{"formula": "non-crystalline Ga-Zn oxide of metal composition Ga:Zn = 1:1", "case": "O atom (bonded to 2 Ga and 1 Zn; 3.18 Å from the defect) at interstitial H (charge -1; as a hydroxyl; nearest metals Zn at 2.6 Å, Ga at 2.6 Å, Zn at 2.7 Å, Zn at 2.8 Å and Ga at 2.9 Å)", "xc": "HSE06 on r2SCAN geometries", "remark": "such values missed their lab check; a learned potential made the glass; metals trap two of the electrons; the sign means little, as η is near 1", "C_Q(¹⁷O) [MHz]": 4.46}
{"formula": "HCO adsorbed on a (0001) ruthenium surface already carrying 2.5 acetylacetonate groups per square nanometer", "case": "1.59 nm² cell, acac: acetylacetonate", "xc": "optB88-vdW//rev-vdW-DF2", "remark": "the same calculation in rev-vdW-DF2 missed its lab check on clean surfaces; an adsorbed state may be short-lived", "formation energy relative to CH4(g), H2O(g) and H2(g) [eV]": 1.02}
{"formula": "a-In–Ga–Zn–O with cation ratio In:Ga:Zn = 1:2:1", "case": "Ga atom (with a share of the trapped electrons; neighbours O at 1.92, 1.92 and 1.99 Å; nearest metal In at 2.72 Å; 2.61 Å from the defect) at interstitial H (charge -1; as a hydroxyl; nearest metals Ga at 2.3 Å, Ga at 2.4 Å, In at 2.5 Å, Ga at 2.6 Å and In at 2.9 Å)", "xc": "HSE06 ΔSCF on r2SCAN geometries", "remark": "not checked against measurements; a learned potential made the glass; metals trap two of the electrons, and in HSE06 such forms are almost never as stable as charge +1; includes a lasting rearrangement of the glass; without the cell's charged background, about 0.2 eV higher per unit of positive charge", "ΔBE(Ga 2p) relative to the Ga mean in the defect-free film [eV]": -0.03}
{"formula": "bare GaN(10-10) surface", "case": "Si atom (in Cl3Si; bonded to 3 Cl, and to N of the surface) of reacted SiCl4 (split into Cl3Si (on Ga and N) and Cl (on Ga)), surface concentration Γ = 1.01 nm⁻²", "xc": "HSE06 ΔSCF on r2SCAN+rVV10 geometries", "remark": "not checked against measurements; other products may be lower", "silicon 2p3/2 core-electron binding energy shift (ΔCEBE) from Si bonded to 4 Cl in gaseous SiCl4 [eV]": -1.96}
{"formula": "amorphous In-Ga oxide (In:Ga = 1:1)", "case": "O atom (bonded to 3 In; 2.88 Å from the defect) at an O vacancy holding two H (charge 0; as two H on metals; the missing O was bonded to 3 In and 1 Ga; nearest metals In at 1.9 Å, In at 2.1 Å, Ga at 2.4 Å, In at 2.5 Å and In at 3.9 Å)", "xc": "HSE06 on r2SCAN geometries", "remark": "such values missed their lab check; a learned potential made the glass", "C_Q(¹⁷O) [MHz]": 5.09}
{"formula": "one Sr atom on substrate-free monolayer 1H-MoSe2 with an isolated O_Se point defect in the top Se sublayer", "case": "landing site when arriving from above", "xc": "r2SCAN+rVV10", "Bader partial charge of strontium [e]": 1.60, "μ_Sr (Hirshfeld) [μB]": 0.00, "total spin magnetic moment [μB]": 2, "closest Sr–O distance [angstrom]": 2.20, "closest Sr–Se distance [angstrom]": 3.13, "closest Sr–Mo distance [angstrom]": 3.52}
{"formula": "Si2H6* dissociation to SiH3SiH2* + H* on F/Ir(211) with 12.8 F atoms/nm²", "case": "in-plane cell area 1.09 nm²", "xc": "r2SCAN+rVV10//rev-vdW-DF2", "remark": "the same calculation in rev-vdW-DF2 missed its lab check on clean surfaces' barriers; the layer rearranges into a higher form than its reference, and a lower one may exist; the barrier may be too low, as DFT didn't follow the whole path; an earlier saddle may be higher", "apparent activation barrier, referenced to the gas-phase reactant [eV]": -1.39}
{"formula": "α-cristobalite SiO2(101) surface with 4.9 single silanol groups per nm²", "case": "O atom (in C4H9O2Sb; bonded to C and Sb; accepting an H bond from O; one of 2 alike) of the adsorbed product of the step O-Sb(OEt)2* + H → O-Sb(OEt)(OCHMe)* + H2 (earlier: Sb(OEt)3 binds at O-H and loses OEt as EtOH), surface concentration Γ = 0.61 nm⁻²", "xc": "r2SCAN+rVV10", "remark": "the product may have lower forms", "d(O–C) [angstrom]": 1.44, "d(O–Sb) [angstrom]": 1.98, "H···A distance as acceptor A in O–H···A [angstrom]": 1.66, "height relative to the topmost heavy atom of the surface before adsorption [angstrom]": 1.4}
{"formula": "Si(100)-(2×1), with one H on each dimer atom", "case": "etch step F2(g) → F (on a further Si) + F (on the site's neighbour Si), with none of the surface's bonds parted (the first reaction of F2 near the Si-Si back bond of (*Si)2(*SiH)SiH; doped with P; P in place of a subsurface Si, two bonds from the site), 1.18 nm² cell", "xc": "r2SCAN+rVV10", "remark": "for very heavy doping, and the dopant's effect is uncertain by about 0.1 eV", "outward dipole moment of the cell with the products adsorbed, relative to the unreacted surface [e Å]": -0.29}
{"formula": "cubic boron nitride", "sg": "F-43m", "case": "Mg_B–V_N, charge 0, atom: N with 3 B at 1.50 Å and 1 Mg at 1.91 Å, 1.9 Å from the defect", "xc": "r2SCAN ΔSCF", "remark": "such values missed their lab check", "ΔBE(N 1s) vs. defect-free bulk [eV]": -1.54, "initial-state component of the nitrogen 1s XPS chemical shift, referenced to the defect-free host [eV]": -1.73, "final-state term of the N 1s CLS (referenced to the defect-free bulk) [eV]": 0.19}
{"formula": "atomic B on the Si-terminated MnP-type RhSi(011) surface", "case": "with b < a < c, B loading of 1.3 atoms/nm², in its most stable site", "xc": "r2SCAN+rVV10 on rescaled rev-vdW-DF2 geometries", "remark": "the same calculation in rev-vdW-DF2 missed its lab check on pure metals", "E_ads(B) vs. BH3(g) − 3/2 H2(g) (exothermic if < 0) [eV]": -0.02}
{"formula": "surface obtained by adding 2.5 N atoms per nm² to bare Mo(100)", "case": "recoil ejection of N from the surface, PKA: outermost N with 5 N–Mo bonds to the surface, direction: outward normal, cell: 0.79 nm², temperature: 0 K", "xc": "r2SCAN molecular dynamics", "remark": "this method missed its lab check on differences between elements' cohesive energies; r2SCAN probably overstates the slab's magnetism; from the kinematics of one elastic head-on hit from behind, so not a sputtering threshold", "min. He ion impact energy for threshold recoil [eV]": 11.2, "min. Ne ion impact energy for threshold recoil [eV]": 8.03, "min. Ar ion impact energy for threshold recoil [eV]": 10.1, "min. Kr ion impact energy for threshold recoil [eV]": 15.8, "min. Xe ion impact energy for threshold recoil [eV]": 22.3, "electron beam energy at the knock-on threshold [keV]": 47.4}
{"formula": "surface-hydroxylated m-ZrO2(-111) (4.5 OH_br/nm²)", "case": "surface Zr atom (bonded to 6 O, and to C of the adsorbate; 1.6 Å below the adsorbate-free surface's top heavy atom) beside intact adsorbed Ru(EtCp)2, surface concentration Γ = 0.75 nm⁻²", "xc": "PBEsol ΔSCF on r2SCAN+rVV10 geometries", "remark": "its lab check passed, but had no case like this; less sure for a transition metal in a compound", "E_B(Zr 3d5/2) − E_B(substrate Zr 3d5/2) [eV]": -0.22}
{"formula": "cubic ZnTe", "case": "B on Zn's site, charge +1", "xc": "r²SCAN", "nearest-neighbor B–Te distance (4 Te atoms) [angstrom]": 2.35, "k_stretch(B–Te) for the 4 nearest Te atoms [eV/Å²]": 3.4}
{"formula": "monoclinic hafnium oxide", "case": "In_Hf–N_O, charge +3, spin 1/2, on the O site with 3 Hf at a mean 2.08 Å, about C1 symmetry, nucleus: Hf with 7 O at 2.02 to 2.24 Å and 1 N at 2.58 Å, 2.58 Å from the atom with the most spin", "xc": "HSE", "remark": "the isotropic part lacks core polarization", "principal component of A(¹⁷⁷Hf) with the smallest absolute value [MHz]": 13.4, "principal component of A(¹⁷⁷Hf) with the second-largest magnitude [MHz]": 14.3, "principal component of A(¹⁷⁷Hf) with the largest absolute value [MHz]": 17.0}
{"formula": "reaction Co(tmeda)Cl2* → Co(CH3N(CH2)CH2CH2N(CH3)CH3)Cl2* + H* on Si-terminated CoSi2(111) precovered with 6.1 Co per nm²", "case": "1.49 nm² cell, tmeda: tetramethylethylenediamine", "xc": "RPBE//rev-vdW-DF2", "remark": "the barrier may be too high, as the path starts above the reactants' lowest state", "apparent activation barrier, referenced to the gas-phase reactant [eV]": 0.95}